Calculations on the O interstitial in rhombohedral Bi2Te3 with DD-RSH-CAM yield a nearest-neighbor O-Te distance (charge state 0) of 2.01 Å and a nearest-neighbor O-Bi distance (charge state -2) of 2.21 Å.